Computed values

Task: estimate the rev-vdW-DF2 result for the band of the antisymmetric N-C stretch of CH3 bonded to N (mixed with the rock of CH3 bonded to N; one mode per cell) at the reacting site before the step O-Hf(C5H5)(NMe2)(OH)* + H2O → O-Hf(C5H5)(OH)2* + HNMe2 (earlier: HfCp(NMe2)3 binds at O-H and loses NMe2 as HNMe2, then H2O replaces the grafted group's NMe2 with OH, releasing HNMe2) on α-cristobalite SiO<sub>2</sub>(101) slab bearing 4.9 single silanols (≡Si-OH) per square nanometer of surface (1.6 nm² cell) (remark: not checked against measurements).
Answer: IR intensity per cell with the field normal to the surface 0.5 km/mol